Simulation summary

1. Mg2FeF6 [P42/mnm]: r²SCAN+U average spin moment m_s per Fe site including the moments it induces 4 μB
2. NiFe2(PO4)2 [P21/c]: r²SCAN+U average spin moment m_s per Ni site including the moments it induces 2 μB, average spin moment m_s per Fe site including the moments it induces 4 μB
3. Ba2NdRuO6 [C2/m]: DFT (r2SCAN) average spin moment m_s per Ru site including the moments it induces 2.91 μB
4. Mn₄P₆N₁₂S [I4̄3m]: DFT (r2SCAN) average spin moment m_s per Mn site including the moments it induces 4.94 μB
5. CdZnPdF₆ [P3̄1c]: DFT (r2SCAN) average spin moment m_s per Pd site including the moments it induces 2 μB
6. La₃CoGaS₇ [P6₃]: DFT (r2SCAN) average spin moment m_s per Co site including the moments it induces 2.96 μB
7. Rb₂KWF₆ [Fm3̄m]: r²SCAN+U average spin moment m_s per W site including the moments it induces 3 μB
8. Nb₂Co₂Al [P4/mbm]: DFT (r2SCAN) average spin moment m_s per Co site including the moments it induces 0.70 μB
9. CaFeNiGe2 [I-4m2]: DFT (r2SCAN) average spin moment m_s per Fe site including the moments it induces 2.7 μB
10. Na₃LiTc₂O₆ [C2/m]: DFT (r2SCAN) average spin moment m_s per Tc site including the moments it induces 2.86 μB
11. RhOsO₄ [Cmmm]: DFT (r2SCAN) (remark: With all its spins parallel, the crystal lies 7.7 meV per spin above this order in r2SCAN, which is far less than in the model. So its spins don't follow the model, and none of these values can be relied on) average spin moment m_s per Os site including the moments it induces 0.31 μB
12. Ba2YMoO6 [P21/c]: r²SCAN+U average spin moment m_s per Mo site including the moments it induces 1 μB
13. NiPtTeO₆ [P4₂nm]: r²SCAN+U average spin moment m_s per Ni site including the moments it induces 2 μB
14. CuRuTeO₆ [C2/c]: r²SCAN+U average spin moment m_s per Cu site including the moments it induces 1 μB, average spin moment m_s per Ru site including the moments it induces 2 μB
15. CsVCl₃ [P6₃/mmc]: r²SCAN+U+rVV10 average spin moment m_s per V site including the moments it induces 3 μB
16. CuMn₃Br₈ [C2/m]: r²SCAN+U+rVV10 average spin moment m_s per Cu site including the moments it induces 1 μB